First-principles data

gas-phase dissociative ionization e⁻ + InMePh → InPh⁺ + CH3 + 2 e⁻ | r2SCAN-D4//ωB97X-D3(BJ) (remark: not checked against measurements) | thermodynamic threshold energy at 0 K 8.18 eV
gas-phase ion-pair formation e⁻ + SiCl2(thf) → SiCl(thf)⁺ + Cl⁻ + e⁻, thf: tetrahydrofuran | B2GP-PLYP-D3(BJ)//ωB97X-D3(BJ) (remark: not checked against measurements) | thermodynamic threshold energy at 0 K 6.43 eV